r²SCAN on HSE06 geometries gives the Zr–N complex (Zr$_\text{La}$–N$_\text{O}$) in A-type La$_2$O$_3$ (charge +3, spin 1/2, on the O site with 4 La at a mean 2.39 Å, about C1 symmetry, nucleus: O with 1 Zr at 2.14 Å and 4 La at 2.70 to 2.94 Å, 2.73 Å from the atom with the most spin) (remark: in a test radical the isotropic part was over 25% off the all-electron value) an isotropic ¹⁷O hyperfine coupling a of -7.85 MHz and an axial ¹⁷O hyperfine coupling b (A∥ = a + 2b) of -4.44 MHz.
RPBE//r²SCAN+rVV10 predicts that the etch step *Ru + *I → RuI(g) (the Ru is an adatom, and takes I from the terrace) on Ru(0001) with 1.0 I per nm² on its terrace (1.01 nm² cell) (remark: not checked against measurements; its electronic state is in doubt) has a reaction energy (to the adsorbed products, before desorption) of 0.32 eV.
rev-vdW-DF2//r²SCAN+rVV10 predicts that the ligand transfer F* + SiCl3(CH3) → Cl* + SiFCl2(CH3), which hands Cl to a top Si atom (originally bonded to 3 O and 1 F) on amorphous SiO2 with 4.1 F per nm² (1.45 nm² cell) (remark: r2SCAN+rVV10 missed its lab check on barriers; one patch of a glass that a learned potential made; the surface is metastable, as it has a lower form) has an activation barrier (from the adsorbed state) of 1.87 eV, a transition-state energy (relative to the separated reactants) of 1.45 eV, a reverse barrier (from the adsorbed products) of 1.44 eV and an overall barrier (largest rise from any state to a later one, desorption included) of 1.87 eV.
r2SCAN predicts that Sb at the coincidence interface of Cu(111) with N-terminated TiN(111) (one solute atom per 0.66 nm², matched at 4:3 surface cells, rotated by 30°, TiN strained by -2.4% and -2.4%) (remark: this method missed its lab check; an idealized interface, with no sites tried inside the TiN) has a Rice-Wang change in the work of separation per solute atom (negative if embrittling) (solute on the Cu fracture surface) of -2.09 eV and a change in the work of separation per area (solute on the Cu fracture surface) of -0.50 J/m².
r2SCAN predicts that the O–N complex (O$_\text{P}$–N$_\text{P}$) in GaP (charge -1, C1 symmetry, local vibrational mode: the highest of 5) (remark: the cell may be too small) has an isotope shift of the harmonic wavenumber (¹⁸O in place of ¹⁶O at the defect's O) of -0.7 cm-1 and an isotope shift of the harmonic wavenumber (¹⁵N in place of ¹⁴N at the defect's N) of -18.2 cm-1.
optB88-vdW//rev-vdW-DF2 gives adsorbed SiH$_2$I$_2$ on the Si-terminated (111) surface of C54-phase TiSi$_2$ at a N(CH$_3$)$_2$ precoverage of 3.7 nm⁻² (lateral cell area: 1.36 nm²) (remark: the same calculation in rev-vdW-DF2 missed its lab check on clean surfaces; it may split as it lands) an adsorption energy (negative if bound) of -0.59 eV.
r²SCAN+rVV10//rev-vdW-DF2 gives AlH2(dmap) adsorbed on Al-terminated NiAl(100) (dmap: 1-dimethylamino-2-propoxide) (remark: the same calculation in rev-vdW-DF2 missed its lab check) an adsorption energy (negative if bound) of -3.67 eV and a formation energy (against Al(s), CH4(g), H2O(g), NH3(g) and H2(g)) of 0.63 eV.
DD-PBE0 on HSE06 geometries predicts that vanadium substituting for Si in beta-Si$_3$N$_4$ (charge 0, spin 1/2, about Cs symmetry, nucleus: N with 3 Si at 1.73 to 1.74 Å, 4.22 Å from the atom with the most spin, mean of 2 alike) has an isotropic ¹⁴N hyperfine coupling a of 0.73 MHz, an axial ¹⁴N hyperfine coupling b (A∥ = a + 2b) of 0.12 MHz, a quadrupole coupling eQVzz/h of ¹⁴N of -2.34 MHz and a net spin on the atom (in its Voronoi cell) of 0.001 electrons.
RPBE at r²SCAN's lattice gives the H–N complex (H$_\text{i}$–N$_\text{O}$) in HfO$_2$ (space group Pca2$_1$) (C1-symmetric defect at the 3-fold O site, q = +2) a distance H···O (to the nearest acceptor that the defect's H faces) of 2.154 Å and a bond length N-H (at the defect) of 1.023 Å.
RPBE//rev-vdW-DF2 predicts that SiCH3 adsorbed on Si-terminated NbSi2(10-12) precovered with 9.8 C per nm² (1.53 nm² cell) (remark: the same calculation in rev-vdW-DF2 missed its lab check on clean surfaces; the surface itself rearranges; the layer rearranges into a lower form than its reference; the search may have missed a lower arrangement of the layer; may include a further rebuilding of the surface; the layer is metastable) has a formation energy (against CH4(g), SiH4(g) and H2(g)) of 1.07 eV and a change in adsorption energy from the clean surface (positive if weaker) of 1.20 eV.
transition-state theory with Eckart tunneling on ωB97M-V//ωB97X-D3(BJ) predicts that the gas-phase oxidative addition WCp2 + SiH2Cl2 → W(SiH2Cl)Cp2Cl (remark: this method missed its lab check on rates; needs a change of spin, so may be far slower; overstated, as the saddle lies below the reactants; may be far slower at low pressure; strong spin-orbit coupling is left out) has a log10 of the reaction probability per collision (100 °C, triplet path, high-pressure limit) of -6.9, a log10 of the reaction probability per collision (200 °C, triplet path, high-pressure limit) of -6.6, a log10 of the reaction probability per collision (300 °C, triplet path, high-pressure limit) of -6.4 and a log10 of the reaction probability per collision (400 °C, triplet path, high-pressure limit) of -6.2.
HSE06 gives Rh substituting for Mg in rutile MgF$_2$ a distance from the Rh atom to its nearest neighbour, F (charge -1) of 2.21 Å and a displacement of the Rh atom from the lattice site (charge -1) of 0.00 Å.
r²SCAN+rVV10 gives HCOOH adsorbed on bare InP(110) (coverage 0.68 per nm², intact) a shortest bond from adsorbate O to surface In of 2.29 Å, a largest change in O-H bond length on adsorption of 0.048 Å, a largest change in C-O bond length on adsorption of -0.046 Å and a largest change in C-H bond length on adsorption of -0.002 Å.
r²SCAN+rVV10 gives a monoclinic P21/c Hf$_{0.5}$Zr$_{0.5}$O$_2$ (001) film sandwiched between short-circuited Pt(110) electrodes (8 cation planes thick, ordered alloy, clamped to the polar phase's lattice, twofold axis a along the polar phase's long axis, fcc Pt strained to fit the film, abrupt single-domain model, at the narrower of its two interfaces) (remark: not checked against measurements; the electrode is strained by up to 5.7%; an electrode reconstructed) an areal density of contacts from the film's O to the electrode's Pt of 8.8 per nm², a shortest length of contacts from the film's O to the electrode's Pt of 1.99 Å, a mean length of contacts from the film's O to the electrode's Pt of 2.15 Å, an areal density of contacts from the film's Zr to the electrode's Pt of 6.3 per nm², a shortest length of contacts from the film's Zr to the electrode's Pt of 2.78 Å and a mean length of contacts from the film's Zr to the electrode's Pt of 3.03 Å.
TASK on r²SCAN geometries gives R-3c α-Ga$_2$O$_3$ with 1.04% Cl_O (Cl concentration 6.5×10²⁰ cm⁻³) (neutral dopants on a regular lattice, r2SCAN cell of the dopant-free crystal, SOC off) (remark: not checked against measurements) a band velocity relative to the undoped band's (corrected for the array's band folding, at the Fermi surface) of 1, a spectral weight kept by the unfolded band (at the Fermi surface) of 99 %, a share of the band on Cl (at the Fermi surface) of 0.5 % and a share of the band on the replaced atom before doping (at the Fermi surface) of 0.5 %.
HSE06 predicts that H at an interstitial site in amorphous In-Hf oxide (In:Hf = 5:1 at. ratio) (E$_F$ − E$_{CBM}$ = 0, Δμ = 0 with respect to ½H$_2$) (remark: a learned potential made the glass; not checked against measurements) has a standard deviation over samples of the formation energy at the most stable site (charge +1) of 0.16 eV and a standard deviation over samples of the formation energy at the most stable site (charge -1, counting only the hydride at -1) of 0.13 eV.
HSE06-D3(BJ)//r²SCAN+rVV10 predicts that a neutral O atom on P's site in H-covered InP(001), 2×2 reconstructed (one hydrogen atom per dimer, 1.39 nm² surface cell) (remark: r2SCAN+rVV10 missed its lab check) has a segregation energy from the ninth atomic layer to the third atomic layer (negative if favourable) of -0.63 eV, a segregation energy from the ninth atomic layer to the fifth atomic layer (negative if favourable) of -0.07 eV and a segregation energy from the ninth atomic layer to the seventh atomic layer (negative if favourable) of -0.12 eV.
r2SCAN gives a Zn atom (bonded to 5 O; 3.60 Å from the defect) at an O vacancy with one H 3.9 Å away (charge -1; as H on metal; the missing O was bonded to 2 Ga and 1 Zn; the metals nearest to the vacant site are Zn at 1.2 Å, Ga at 1.8 Å, Ga at 2.2 Å, Zn at 3.1 Å and Zn at 3.6 Å) in amorphous In-Ga-Zn oxide (In:Ga:Zn = 1:3:2) (remark: not checked against measurements; a learned potential made the glass; metals trap two of the electrons, and in HSE06 such forms are almost never as stable as charge +1; includes a lasting rearrangement of the glass; without the cell's charged background, about 0.2 eV higher per unit of positive charge; with the core hole its sign may differ) an initial-state Zn 1s binding-energy shift (relative to its element's mean in the defect-free film) of 0.35 eV and an initial-state Zn 1s binding-energy shift (relative to the same atom without the defect) of -0.02 eV.
ωB97M-V/SMD//B3LYP-D4 with 12 explicit outer waters and a learned potential's vibrations predicts that the aqueous conversion of [Co(CH2N5)2(OH)(H2O)]⁻ (tetrahedral, quartet, ligand bound by 2 ring N) to [Co(CH2N5)2(OH)(H2O)2]⁻ (trigonal bipyramidal, quartet, ligand bound by 2 ring N) (balanced by liquid water; ligand, in any protonation state: 5-aminotetrazolate) (remark: not checked against measurements; unsure by about 10 kJ/mol) has a standard Gibbs energy change at 25 °C of 1.0 kJ/mol.
PBEsol predicts that bulk diffusion of Te in Rh (remark: the same calculation in r2SCAN missed its lab check) has a migration barrier of the pair of substitutional Te and a vacancy on Rh sites of 2.05 eV.
r2SCAN predicts that an O atom (bonded to 1 In and 2 Ga; 3.37 Å from the defect) at interstitial H (charge +1; as a hydroxyl; nearest metals Ga at 2.4 Å, Ga at 2.5 Å, Ga at 2.6 Å, Ga at 3.0 Å and Ga at 3.4 Å) in amorphous In-Ga oxide (In:Ga = 1:5) (remark: such values missed their lab check; a learned potential made the glass) has a quadrupole coupling C_Q of ¹⁷O of 6.45 MHz and a field-gradient asymmetry η of 0.66.
ωB97X-D3(BJ) predicts that the transition state of the gas-phase protolysis Cu(dmap)2 + CH3OH → Cu(CH3O)(dmap) + Hdmap (doublet path; Hdmap: 1-dimethylamino-2-propanol, dmap: 1-dimethylamino-2-propoxide) has a magnitude of the imaginary frequency of 249 cm-1, a total Hirshfeld charge on the first reactant's atoms of 0.26 e and a net spin population on the first reactant's atoms of 0.99.
RPBE on r²SCAN geometries gives one impact of a neutral 50 eV Ar atom on Si(100)-(2×1) with H-saturated dimers (1 H on each dimer Si) (incident at 75° from the normal, on a line that passes 1.61 Å from H 1.4 Å above the top and 0.75 Å from H 1.4 Å above the top, slab at 0 K, at the moment of the greatest force on the projectile) (remark: not checked against measurements; one trajectory, not a mean) a potential energy (relative to the slab at rest and the projectile far away) of 8.83 eV.
r2SCAN predicts that an O atom (bonded to 2 In and 1 Ga; 3.18 Å from the defect) at an O vacancy (charge +2; the missing O was bonded to 4 In; nearest metals In at 2.2 Å, In at 2.6 Å, In at 2.7 Å, In at 3.1 Å and In at 3.6 Å) in a-In–Ga–Zn–O with cation ratio In:Ga:Zn = 3:1:1 (remark: such values missed their lab check; a learned potential made the glass) has a quadrupole coupling C_Q of ¹⁷O of 5.16 MHz and a field-gradient asymmetry η of 0.51.
transition-state theory on r²SCAN+rVV10 gives one NH3 molecule in amorphous GeSe2 (at one cell's bottleneck, centred 2 Å from the nearest atom of the undisturbed glass, closest contact H to Se 2.40 Å) (remark: not checked against measurements; a learned potential made the glass; a lower path may be missing; the top is approximate, as no saddle converged; uncertain by an order of magnitude or more; a real film may be far more permeable) a log10 of the permeability in mol/(m s Pa) (that cell's, dilute gas, 200 °C) of -19.5 and a log10 of the permeability in mol/(m s Pa) (that cell's, dilute gas, 400 °C) of -18.3.
r²SCAN on r²SCAN+rVV10 geometries gives a t-Hf$_{0.5}$Zr$_{0.5}$O$_2$ (101) slab in vacuum (P42/nmc, 6 cation layers) (indexed on a 3.6 × 3.6 × 5.2 Å cell, Hf and Zr in alternate planes, with 2 H2O taken up on each face, doped with 1 Si for Hf per 45 Å² cell, dopants in the outermost cation layer at the face with the higher vacuum level before doping) (remark: the same calculation in r2SCAN+rVV10 missed its lab check) a segregation energy from the film's middle (negative if favorable) of -0.532 eV per Si.
HSE06 gives the P–N complex (P$_\text{Si}$–N$_\text{O}$) in ZrSiO$_4$ (space group I4$_1$/amd) (charge +1, spin 1/2, about Cs symmetry, nucleus: Zr with 7 O at 2.12 to 2.42 Å and 1 N at 2.33 Å, 2.33 Å from the atom with the most spin) (remark: the isotropic part is numerically unsure by about 3 MHz; the isotropic part lacks core polarization) a principal ⁹¹Zr hyperfine value (smallest in size) of 7.39 MHz, a principal ⁹¹Zr hyperfine value (middle in size) of 7.81 MHz and a principal ⁹¹Zr hyperfine value (largest in size) of 8.96 MHz.
optB88-vdW//rev-vdW-DF2 gives the reaction Zr(CH3)2(Cp)* → Zr(CH3)2* + (Cp)* on Al-terminated D023-ZrAl3(110) (remark: this method puts whole depositions too far uphill) a reaction energy (each species adsorbed separately) of 0.66 eV.
HSE06 on r²SCAN geometries predicts that a Ga atom (bonded to 5 O; to 4 O without the defect; 3.69 Å from the defect) at an O vacancy holding one H (charge +1; as H on metal; the missing O was bonded to 2 Ga and 1 Zn; nearest metals Ga at 2.1 Å, Zn at 2.3 Å, Ga at 2.4 Å, Ga at 3.0 Å and Zn at 3.2 Å) in amorphous ternary oxide containing gallium and zinc in a mole ratio of 1 to 2 (remark: such values missed their lab check; a learned potential made the glass; includes a lasting rearrangement of the glass) has a quadrupole coupling C_Q of ⁷¹Ga of -18.8 MHz.
binary-encounter-Bethe (BEB) theory on G0W0 levels//ωB97X-D3(BJ) predicts that gaseous Rh(NH3) (name: amminerhodium) (remark: not checked against measurements) has a peak total electron-impact ionization cross section of 14.1 Å² and an electron energy at the peak of the ionization cross section of 64 eV.
PBE0-D3(BJ)/SMD//B3LYP-D4 predicts that the aqueous cleavage of the Si-H bond of Si(OSiH3)3-H (a cluster model of silicon's native oxide) by water (helped by ethylenediamine) (3 additional explicit water molecules, 1 M etchant, associative mechanism) (remark: this method missed its lab check) has a Gibbs energy of the first transition state relative to the separated reactants (Si-O forms and H transfer, 25 °C) of 58.8 kJ/mol, a Gibbs energy of the intermediate relative to the separated reactants (adduct, 25 °C) of 22.6 kJ/mol and a Gibbs energy of the second transition state relative to the separated reactants (Si-H breaks and 2 H transfers, 25 °C) of 51.6 kJ/mol.
CCSD(T)//ωB97X-D3(BJ) predicts that the gas-phase dissociative ionization e⁻ + SbMe2(NHtBu) → SbMe(NHtBu)⁺ + CH3 + 2 e⁻ (remark: not checked against measurements) has a thermochemical threshold energy at 0 K of 8.75 eV.